Calculated properties

r2SCAN + SOC run on Hf3AlN (space group Cmcm, No. 63), r²SCAN meta-GGA geometry, axes labelled b, c, a from longest to shortest finished: mean Fermi velocity = 4.76 ×10⁵ m/s
GGA-PBEsol run on H diffusion along the Σ9 (114)[1-10] symmetric tilt grain boundary in bcc Mo (remark: the same calculation in r2SCAN missed its lab check) finished: migration barrier of the interstitial H (along [1-10]) = 0.31 eV, migration barrier of the interstitial H (along [22-1]) = 1.05 eV
r2SCAN+rVV10//rev-vdW-DF2 run on bond-breaking step that turns adsorbed SiH2F2 into adsorbed SiHF2 plus hydrogen adatom on Co/Si-terminated CoSi(100) (remark: not checked against measurements; the slab's lower magnetic state isn't used) finished: reaction energy (each species adsorbed separately) = -0.34 eV
PBE0-D3(BJ)//ωB97X-D3(BJ) run on H⁺ fragment ion production via e⁻ + NHBr → NBr + H⁺ + 2e⁻ in the gas phase (remark: not checked against measurements) finished: thermochemical threshold energy at 0 K = 16.98 eV
HSE06 (partly with r2SCAN force constants) + T-matrix run on 4H-SiC (space group P63mc), Ga on Si's site, 4H polytype, hexagonal (h) Si site, charge -1 (remark: not checked against measurements; the defect's scattering is probably a little low; a weak resonance can come from the cell's size; from a small supercell, whose images affect the defect strongly) finished: resonant phonon-scattering frequency = 5.9 THz
PBE0-D3(BJ) run on gas-phase reaction Hf(CH3O)(MeCp)2(CH3) → Hf(cyclo[C(CH2)CHCHCHCH])(MeCp)(CH3) + CH3OH finished: magnitude of the transition state's imaginary frequency = 913 cm-1, C-H distance in the transition state (breaking bond) = 1.559 Å, Hf-O distance in the transition state (breaking bond) = 2.224 Å, O-H distance in the transition state (forming bond) = 1.124 Å
PBEsol on r2SCAN geometries run on ZnTe (space group F-43m, No. 216), N_Te at the (111) intrinsic stacking fault, in the q = -1 charge state (remark: not checked against measurements) finished: segregation energy (on the site nearest the fault plane, negative if bound, from the side of the polar fault on which the guest's energy is lower) = 0.062 eV, segregation energy (on the lowest site near the fault, negative if bound, from the side of the polar fault on which the guest's energy is lower) = 0.035 eV
transition-state theory with Eckart tunneling on ωB97M-V//ωB97X-D3(BJ) run on addition channel of the gas-phase CrO2Cl2 + H2 reaction leading to Cr(OH)2Cl2 (remark: not checked against measurements; needs a change of spin, so may be far slower; may be far slower at low pressure; a path in another spin may be far faster) finished: log10 of the rate constant in cm³ molecule⁻¹ s⁻¹ (100 °C, singlet path, high-pressure limit) = -29.7, log10 of the rate constant in cm³ molecule⁻¹ s⁻¹ (200 °C, singlet path, high-pressure limit) = -26.4, log10 of the rate constant in cm³ molecule⁻¹ s⁻¹ (300 °C, singlet path, high-pressure limit) = -24.1, log10 of the rate constant in cm³ molecule⁻¹ s⁻¹ (400 °C, singlet path, high-pressure limit) = -22.4
r²SCAN run on amorphous Ga-Zn oxide (Ga:Zn = 1:2), H atom (neighbours Zn at 1.60 Å (which has 3 O), Zn at 1.76 Å (3 O); nearest O at 2.60 and 2.72 Å) at interstitial H (charge -1; as H on metal; nearest metals Zn at 1.6 Å, Zn at 1.8 Å, Zn at 2.8 Å, Zn at 3.2 Å and Ga at 3.3 Å) (remark: such values missed their lab check, which had only other elements; a learned potential made the glass; usually not the lowest form at this charge; includes a lasting rearrangement of the glass) finished: quadrupole coupling C_Q of ²H = 0.058 MHz, field-gradient asymmetry η = 0.54
rev-vdW-DF2//r2SCAN+rVV10 run on amorphous HfO2 with 6.7 OH per nm², reaction Hf(NMe2)4 → HfC8H24N4(H)* (in which the surface's O-H bond parts, with what it took from the surface in brackets; Hf(NMe2)4 = tetrakis(dimethylamido)hafnium) at a full inhibitor layer of acetylacetone (enol) (bound by Hacac + OH* → C5H7O2* + H2O; 3.3 per nm²), 1.19 nm² cell (remark: not checked against measurements; one patch of a glass that a learned potential made) finished: transition-state energy (relative to the separated reactants) = 0.57 eV, activation barrier (from the adsorbed state) = 1.20 eV, shift of the transition-state energy by the inhibitor (inhibited less uninhibited surface, each at its best site) = 2.44 eV, reaction energy (from the separated reactants to the adsorbed products) = -0.28 eV
r2SCAN + T-matrix and Boltzmann transport run on zinc blende BN, cobalt-for-boron substitution, q = -1, 3 unpaired spins, without phonon-carrier scattering (remark: this method missed its lab check on dopants that give free carriers; the defect's scattering is probably a little low; leaves out scattering by the defect's spin or reorientation) finished: threshold defect concentration (lowering the lattice thermal conductivity at 300 K by 10%) = 3.6e+18 cm⁻³, threshold defect concentration (lowering the lattice thermal conductivity at 300 K by 50%) = 6.7e+19 cm⁻³
ωB97M-V//ωB97X-D3(BJ) run on SiF4 + SiH3 → SiF3 + SiH3F (abstraction, gas phase) (remark: this method missed its lab check on activation energies) finished: activation enthalpy at 298 K (from separated reactants, doublet path) = 114.5 kJ/mol